Computed values

formula  space group  system  theory  remark  result
low-density amorphous structure of InGaZnO4 at 5.53 grams per cubic centimetre  -  O atom (bonded to 2 In and 1 Ga at 1.89 to 2.20 Å), defect-free, quenched sample 1  DFT (r2SCAN)  such values missed their lab check; a learned potential made the glass  C_Q(¹⁷O) 5.22 MHz; η_Q 0.25
Hf0.5Zr0.5O2:Lu (6.25 cat%) in the monoclinic P21/c phase with compensating V_O on 1.56% of sites  -  clamped to the polar phase's (111) plane at 0% biaxial strain, in its own lowest orientation, one quasi-random Hf15Zr15Lu2O63 cell  DFT (LDA)  not checked against measurements; the monoclinic phase is strongly distorted  theoretical energy band gap (counting any defect levels) 3.65 eV
amorphous 1:3:2 indium-gallium-zinc oxide  -  Zn atom (bonded to 4 O and 1 H; to 4 O without the defect; 1.91 Å from the defect) at interstitial H (charge -1; as H on metal; nearest metals In at 1.7 Å, Zn at 1.9 Å, Ga at 2.3 Å, Ga at 2.9 Å and In at 3.3 Å)  DFT (r2SCAN)  such values missed their lab check; a learned potential made the glass; usually not the lowest form at this charge  C_Q(⁶⁷Zn) -22.3 MHz; η_Q 0.78
romarchite (SnO)  -  Mo incorporated on the Sn sublattice (MoSn), in the growth that favours it most, with chemical potentials relative to the elements of -0.61 eV for Mo and 0 eV for Sn  r2SCAN+rVV10 with HSE06 band edges  an unsure finite-size correction; not checked against measurements  E_f(q = +2, E_F = E_VBM) 2.65 eV; E_f(q = +1, E_F = E_VBM) 2.44 eV; E_f(q = 0, E_F = E_VBM) 2.64 eV; E_form (E_F at midgap) 2.58 eV
isolated system of one neutral chlorine atom and one neutral bismuth atom  -  lowest electronic state found, spin-unrestricted  scalar-relativistic Hartree-Fock  unlike r2SCAN's  net number of unpaired spins at a separation of 0.45 Å 2; net number of unpaired spins at a separation of 0.6 Å 4
tetragonal (P42/nmc) ZrO2 co-doped with Y on 12.5% and Ge on 6.25% of the cation sites, with compensating vacancies on 3.12% of the O sites  -  stress-free, one quasi-random Zr26Y4Ge2O62 cell  r2SCAN+rVV10  -  Z*(Y), mean 3.97 e; Z*(Zr), mean 5.37 e; Z*(Ge), mean 3.87 e; Z*(O), mean -2.63 e
the reaction CH2C* → CH2* + C* on Si/Ti-terminated C54-TiSi2(131) (axes a < b < c)  -  -  harmonic transition-state theory on r2SCAN+rVV10//rev-vdW-DF2  the same calculation in rev-vdW-DF2 missed its lab check on barriers  decadic logarithm of the forward rate coefficient in s⁻¹ at 200 °C -4.4; decadic logarithm of the forward rate coefficient in s⁻¹ at 300 °C -1.3; decadic logarithm of the forward rate coefficient in s⁻¹ at 400 °C 0.9
RuSi  Pm-3m  free-standing 0.56 nm diameter [111] nanowire, 10 atoms per repeat, as Ru5Si5  PBEsol on rescaled r2SCAN geometries  -  density of states at the Fermi level 0.421 states/(eV atom)
clean β-Si3N4(0001) surface  -  N atom (bonded to 2 C and Hf, and to Si of the surface; one of 3 alike) of intact adsorbed Hf(NMe2)4, coverage 0.67 per nm²  r2SCAN ΔSCF on r2SCAN+rVV10 geometries  not checked against measurements; the surface is metastable, as it has a lower form; partly dissociated, with a bond stretched by over 18%  N 1s core-electron binding energy shift (ΔCEBE) relative to N coordinated by 2 C and one Hf in the free TDMAH molecule 1.69 eV; initial-state component of the N 1s XPS chemical shift with respect to N bonded to 2 C and Hf in gaseous tetrakis(dimethylamido)hafnium 2.72 eV; electronic relaxation contribution to the nitrogen 1s core-electron binding energy shift relative to N bound to 2 C and Hf in gas-phase Hf[N(CH3)2]4 -1.03 eV
HfCl4 adsorbed on the hydroxylated (10-10) surface of wurtzite ZnO carrying 3.0 terminal OH, 3.0 bridging OH and 3.0 H2O per nm²  -  coverage 0.75 per nm², intact  RPBE-D3//r2SCAN+rVV10  not checked against measurements; a bond of the surface opens  adsorption energy E_ads (negative = exothermic) -1.70 eV
c-In2O3  -  Zn–vacancy pair moving on the In sublattice, path: the lowest for long-range travel, charge -4  DFT (r2SCAN)  the pair may not be bound; a rival form or path lies close; not checked against measurements  minimum eigenvalue of ΔP_ij = P_ij(saddle) − ⟨P_ij(ground state)⟩, averaged over orientations, P being the elastic dipole tensor (positive for expansion) -3.7 eV; intermediate principal value of the saddle-point elastic dipole tensor relative to the orientation-averaged ground state (positive = expansive) 1.8 eV; max. principal value of the migration dipole tensor, transition state minus orientational average of the ground state (> 0 for expansion) 11.7 eV
bare Mo(110) surface relative to amorphous Ta2O5 with 4.7 OH nm⁻²  -  initial uptake of MoCl5 after the inhibitor pyridine (100 Pa; a layer with a one-molecule gap in each cell wherever it stays), precursor at 10 Pa  transition-state theory on optB88-vdW//r2SCAN+rVV10 (no better than guessing on published processes)  r2SCAN+rVV10 missed its lab check on sticking probabilities; first steps on ideal surfaces, not a film's selectivity; one patch of a glass that a learned potential made; the slab has a lower form; this approach missed its lab check on selectivity; uptake on Mo(110) may be too high; uptake on Ta2O5 may be too high  log10[uptake rate on Mo(110) / uptake rate on Ta2O5] at 250 °C 0.0; log10[uptake rate on Mo(110) / uptake rate on Ta2O5] at 400 °C -0.1
polar Pca2₁ ZrO2 containing La on 6.25% of cation sites together with compensating O-site vacancies on 1.56% of O sites  -  (001) film at +2% biaxial strain, one quasi-random Zr30La2O63 cell  DFT (PBEsol)  not checked against measurements  unit-cell edge length a 5.390 Å; b-axis lattice parameter 5.178 Å; cell length c 5.055 Å
monoclinic Ga2O3  -  vacancy-vacancy pair (VO–VO), on the O site with 3 Ga neighbours at a mean 1.91 Å and the O site with 3 Ga neighbours at a mean 1.87 Å, net spin 1 μB at charge +3 and 0 μB at charge +2, in a metastable form at charge +3  DD-r2SCAN  one charge is never the lowest (negative U); the pair isn't bound at some charges; such values missed their lab check  emission linewidth at 0 K for electron capture by the +3 charge state 0.54 eV
CF3COOH on (1×1)-H/Ru(0001), H at fcc sites  -  coverage 0.99 per nm², reacted: C2H2O2F3 (with H from the surface, on Ru)  rev-vdW-DF2  not checked against measurements; other products may be lower  reactive adsorption energy relative to the gas-phase molecule (negative = exothermic) -0.36 eV
AlOF in the amorphous phase  -  reaction AlCl2* + F* + HCl(g) → AlCl3* + HF(g) at a top Al atom (originally bonded to 4 F and 2 O), in a rebuilt form of the surface, 1.39 nm² cell  HSE06-D3(BJ)//r2SCAN+rVV10  not checked against measurements; a state may be metastable; one site of one small amorphous model  reaction energy of the ligand's uptake 0.62 eV
the gas-phase ion-pair formation e⁻ + CoF(CO)3 → Co(CO)3⁺ + F⁻ + e⁻  -  -  ωB97M-V//ωB97X-D3(BJ)  not checked against measurements; a ground state's spin is unsure  thermochemical reaction threshold ΔE(0 K) 7.87 eV
AlN in the flat-layer P6_3/mmc-type hexagonal structure (planarity imposed), 16.7% of cation sites occupied by Sb  -  stress-free, one quasi-random Al40Sb8N48 cell  DFT (LDA)  not checked against measurements  unit-cell edge length a 3.409 Å; cell length c 4.229 Å
the V adatom on Al-terminated D022 Al3V(101)  -  ideal cut, lowest-energy termination  DFT (PBEsol)  not checked against measurements; its lowest form is V on Al's site plus Al adatom; uses lower magnetic states in which it wasn't relaxed; this ideal face wouldn't be stable in equilibrium  effective formation energy for the stoichiometric composition of the bulk at 300 °C, relative to that bulk 0.29 eV
glassy Al2SiO5  -  one H2O molecule  r2SCAN+rVV10  not checked against measurements; a learned potential made the glass; for the intact gas, which may also react with the glass  median over 5 cells of the minimum solution energy (relative to the free gas, negative if bound) -1.26 eV; dissolution energy at the most favorable site including zero-point energy (referenced to the free gas, negative for binding, median across 5 cells) -1.14 eV
clean (110) facet of W  -  reaction MoCl5 → MoCl4* + Cl* at a full inhibitor layer of acetylacetone (enol) (bound by Hacac → C5H7O2* + ½ H2; 2.7 per nm²), less one molecule per cell,, 1.48 nm² cell  optB88-vdW//r2SCAN+rVV10  not checked against measurements; its electronic state is in doubt; other bonds change too  reaction energy from the separated reactants to the adsorbed products -5.95 eV
an isolated pair of neutral O and Na atoms  -  lowest electronic state found  scalar-relativistic r2SCAN  -  highest occupied molecular orbital energy at a separation of 1.3 Å -4.82 eV; highest occupied molecular orbital energy at a separation of 1.4 Å -4.68 eV; highest occupied molecular orbital energy at a separation of 1.5 Å -4.53 eV; highest occupied molecular orbital energy at a separation of 1.6 Å -4.39 eV
H atom loss on electron ionization of gaseous RuH3 leaving a rearranged RuH2⁺ cation and 2 free electrons  -  -  B2GP-PLYP-D3(BJ)//ωB97X-D3(BJ)  not checked against measurements  thermochemical reaction threshold ΔE(0 K) 9.80 eV
ZrO2:Y (6.25 cat%) in the monoclinic P21/c phase with compensating V_O on 1.56% of sites  -  clamped to the polar phase's (111) plane at +1% biaxial strain, in its own lowest orientation, one quasi-random Zr30Y2O63 cell  DFT (PBEsol)  not checked against measurements  shortest cell edge in the pseudocubic setting 4.968 Å; intermediate-length cell edge in the pseudocubic setting 5.111 Å; largest of the three pseudocubic cell lengths 5.315 Å
Si0.5Ge0.5(100)-(2×1), with one H on each dimer atom  -  Hf atom (in C6H18HfN3; bonded to 3 N, and to Si of the surface) of the adsorbed product of the step Si-H* + Hf(NMe2)4 → Si-Hf(NMe2)3* + HNMe2, coverage 0.82 per nm²  r2SCAN on r2SCAN+rVV10 geometries  one random arrangement of the alloy; the product may have lower forms  ground-state q_Bader(Hf) 2.15 e; final-state partial charge on Hf from Bader analysis, including the charge of the core hole 1.99 e; extra electrons in the adsorbate's Bader volumes with the core hole relative to the ground state (overestimate of charge transfer) 0.45
amorphous 1:2:1 indium-gallium-zinc oxide  -  Ga atom (bonded to 4 O; 3.39 Å from the defect) at interstitial H (charge -1; as H on metal; nearest metals Ga at 1.7 Å, Zn at 1.7 Å, Ga at 2.5 Å, Zn at 2.7 Å and Ga at 3.0 Å)  DFT (r2SCAN)  such values missed their lab check; a learned potential made the glass; usually not the lowest form at this charge; includes a lasting rearrangement of the glass  ⁷¹Ga quadrupole coupling constant (C_Q) -12.0 MHz; η_Q 0.44
surface reaction Rh(CH2CHCH2)* → Rh(CH2CHCH)* + H* on the Si-terminated MnP-type RhSi(011) surface (axes b < a < c)  -  -  harmonic transition-state theory on rev-vdW-DF2  this method missed its lab check on barriers; the barrier may be too low, as DFT didn't follow the whole path  decadic logarithm of the forward rate coefficient in s⁻¹ at 200 °C 1.1; decadic logarithm of the forward rate coefficient in s⁻¹ at 300 °C 3.1; decadic logarithm of the forward rate coefficient in s⁻¹ at 400 °C 4.5; log10 of the reverse rate coefficient in s⁻¹ per surface site at 300 °C, for unit coverages of the reacting species 8.5
amorphous HfO2 film surface with an areal OH density of 6.7/nm²  -  reaction O-H* + Ru(tmm)(CO)3 → O-Ru(CO)3(tmm·H)* (Ru(tmm)(CO)3 = tricarbonyl(trimethylenemethane)ruthenium) at a full inhibitor layer of butylphosphonic acid (bound by BuPO3H2 + OH* → PC4H10O3* + H2O; 3.3 per nm²), less one molecule per cell,, 1.19 nm² cell, gas at 10 Pa  transition-state theory on rev-vdW-DF2//r2SCAN+rVV10  not checked against measurements; a product has no bond to the surface, and might desorb; from a constrained structure, not a true saddle; one patch of a glass that a learned potential made; the product can fall back, so it assumes a further step that takes 1 s; the true top may be higher; with estimated vibrations  log10 of the site-normalized net reaction rate in s⁻¹ at 150 °C, with competing channels neglected -11.1; log10 of the site-normalized net reaction rate in s⁻¹ at 250 °C, with competing channels neglected -11.8; log10 of the site-normalized net reaction rate in s⁻¹ at 350 °C, with competing channels neglected -12.2
orthorhombic Sb2Se3  Pnma  As on Sb's site, on the 4c site with 5 Se neighbours at a mean 2.84 Å, in the growth that favours it most, with chemical potentials relative to the elements of 0 eV for As and -0.38 eV for Sb  r2SCAN+rVV10 with HSE06 band edges  not checked against measurements  E_f(q = +2, E_F = E_VBM) -0.05 eV; E_f(q = 0, E_F = E_VBM) 0.11 eV; E_f(q = -2, E_F = E_VBM) 2.84 eV; E_form (E_F at midgap) 0.11 eV
the reaction H2* + I* → HI* + H* on Al-terminated θ-CuAl2(001)  -  -  harmonic transition-state theory on rev-vdW-DF2  this method missed its lab check on barriers; only an estimate, as no saddle converged  log10(k_f/s⁻¹) at 200 °C, per site at unit coverages -3.6; log10(k_f/s⁻¹) at 300 °C, per site at unit coverages -1.2; log10(k_f/s⁻¹) at 400 °C, per site at unit coverages 0.5; log10 of the reverse rate coefficient in s⁻¹ per surface site at 300 °C, for unit coverages of the reacting species 12.9
alpha-quartz GeO2  -  Hf incorporated on the Ge sublattice (HfGe), in its lowest form at each charge  DFT (r2SCAN)  not checked against measurements  algebraically smallest eigenvalue of P_ij, the elastic dipole tensor, in the 0 charge state (positive if the crystal expands) 1.8 eV; intermediate eigenvalue of the elastic dipole tensor in charge state 0 (positive for lattice expansion) 4.1 eV; maximum eigenvalue of the elastic dipole tensor P_ij for q = 0 (positive = expansive) 6.9 eV
amorphous ternary oxide containing indium and zinc in a mole ratio of 1 to 3  -  O atom (bonded to 2 In and 2 Zn; 3.39 Å from the defect) at an O vacancy (charge +2; the missing O was bonded to 4 Zn; nearest metals Zn at 2.4 Å, Zn at 2.5 Å, Zn at 2.6 Å, Zn at 2.6 Å and Zn at 3.3 Å)  DFT (r2SCAN)  such values missed their lab check; a learned potential made the glass; includes a lasting rearrangement of the glass  C_Q(¹⁷O) 2.11 MHz; η_Q 0.68